DFT results

| Formula | Symmetry | Case | Functional | Result |
|---|---|---|---|---|
| In3NP2 | Imm2 | (010) surface, 11.9 Å thick | r2SCAN | mean distance to the closest neighbouring atom 2.302 Å; film thickness measured between the outermost atomic centers 10.42 Å; minimum interatomic distance 2.153 Å |
| MoWCo4Ni2 | Cmmm | - | r2SCAN | mean nearest-neighbour (NN) distance of molybdenum for a coordination number of 12 2.525 Å |